Simulation summary

r2SCAN+rVV10 gives a free-standing La$_{2}$O$_{3}$ (0001) thin film of 4 cation layers (hexagonal, P-3m1) (2 F for each of 3 O removed from each face per 53 Å² cell, 2×2, Miller indices referred to a 3.9 × 3.9 × 6.1 Å cell) (remark: not checked against measurements; the film left that phase as it relaxed, and what it became depends on the search; the phase may yet survive in DFT) a layer-averaged cation Bader charge (cation layer 1 from the surface, mean of top and bottom) of 2.19 e and a layer-averaged cation Bader charge (cation layer 2 from the surface, mean of top and bottom) of 2.12 e.